First-principles data

1. Zr4CoRh5Sn4 [Pm]: DFT-PBEsol mean distance from the Zr site to its first shell of neighbours 2.958 Å